{"formula": "K4SrP2S8", "sg": "Ibam", "xc": "r2SCAN+rVV10", "conduction-band effective mass [m_0]": 2.70}
{"formula": "tetragonal Ca2Ni3P4Rh", "sg": "P-4m2", "xc": "r2SCAN", "plasma frequency [eV]": 3.47, "rms band velocity at the Fermi level [×10⁵ m/s]": 3.56, "ρ_0λ product [×10⁻¹⁶ Ω m²]": 17.0, "smallest principal plasma frequency [eV]": 2.51, "largest principal value of ω_p [eV]": 3.87, "ρ × λ (best axis) [×10⁻¹⁶ Ω m²]": 13.6}
{"formula": "orthorhombic Au5NiPd6", "sg": "Immm", "xc": "r2SCAN", "N(E_F) including spin-orbit coupling [per eV per atom]": 0.56}
{"formula": "Y2PtCu", "sg": "Pmn21", "xc": "r2SCAN", "density of states at the Fermi level [per eV per atom]": 0.65}
{"formula": "monoclinic Bi2F8Mn", "sg": "C2/m", "xc": "r2SCAN+U", "Bi 6s PDOS per atom integrated over occupied states": 1.9, "mean energy of the filled bismuth 6s states measured from the valence band edge [eV]": -7.84, "Bi 6p PDOS per atom integrated over occupied states": 0.9, "mean energy of the filled bismuth 6p states measured from the valence band edge [eV]": -4.69, "Mn 3d PDOS per atom integrated over occupied states": 5.1, "mean energy of the filled manganese 3d states measured from the valence band edge [eV]": -1.32}
{"formula": "Ti4Co2Zn5", "sg": "P2/m", "xc": "r2SCAN", "magnetic moment per atom [μB per atom]": 0.00}
{"formula": "monoclinic ScY5", "sg": "Cm", "xc": "r2SCAN", "B_0 [GPa]": 43}
{"formula": "tetragonal Sc2Si", "sg": "P4/nmm", "xc": "r2SCAN", "Sc 3d PDOS per atom integrated over occupied states": 1.9, "barycentre of the filled part of the Sc 3d band referenced to the Fermi energy [eV]": -1.47, "Si 3p PDOS per atom integrated over occupied states": 3.5, "barycentre of the filled part of the Si 3p band referenced to the Fermi energy [eV]": -2.25}
{"formula": "hexagonal O3PtSr", "sg": "P6_3mc", "xc": "HSE06", "theoretical E_g [eV]": 3.66}
{"formula": "tetragonal Ga2Pd9V", "sg": "P4/mmm", "xc": "r2SCAN", "nearest-neighbour bond length d(Pd–Ga) [Å]": 2.71, "nearest-neighbour spacing d(Pd–Pd) [Å]": 2.71, "nearest-neighbour bond length d(V–Pd) [Å]": 2.71}
{"formula": "monoclinic HfNiPZr", "sg": "P2_1/m", "xc": "r2SCAN", "C46 [GPa]": 5.8}
{"formula": "monoclinic CrO8W2Y", "sg": "P2/c", "xc": "r2SCAN+U", "depth of the opposite-spin VBM below the overall VBM [eV]": 2.31, "energy separation between the spin-up and spin-down conduction band minima [eV]": 1.01}
{"formula": "hexagonal HfK2O9Si3", "sg": "P6_3/m", "xc": "r2SCAN", "K 3p PDOS per atom integrated over occupied states": 6.0, "mean energy of the filled potassium 3p states measured from the valence band edge [eV]": -11.42, "Hf 5d PDOS per atom integrated over occupied states": 1.7, "mean energy of the filled hafnium 5d states measured from the valence band edge [eV]": -3.07, "Si 3p PDOS per atom integrated over occupied states": 0.9, "mean energy of the filled silicon 3p states measured from the valence band edge [eV]": -4.11}
{"formula": "tetragonal BaIn2Zn2", "sg": "I4/mmm", "xc": "r2SCAN", "density of states at the Fermi level [per eV per atom]": 0.43}
{"formula": "orthorhombic Mn4Si4Ti3", "sg": "Immm", "xc": "r2SCAN", "largest on-site spin moment (sphere-integrated) [μB]": 2.32, "relative energy of the lowest-lying non-altermagnetic spin structure (lowest altermagnet taken as zero) [meV per magnetic atom]": -92}
{"formula": "tetragonal CoNa5O2S", "sg": "P4/mmm", "xc": "r2SCAN", "cobalt electric field gradient (V_zz) [×10²¹ V/m²]": 6.63, "electric field gradient asymmetry η at the cobalt nucleus": 0.00, "Co quadrupolar coupling constant C_Q (absolute value) [MHz]": 67.3, "highest pure quadrupole resonance frequency of cobalt [MHz]": 14.4, "oxygen electric field gradient (V_zz) [×10²¹ V/m²]": 0.71, "electric field gradient asymmetry η at the oxygen nucleus": 0.00}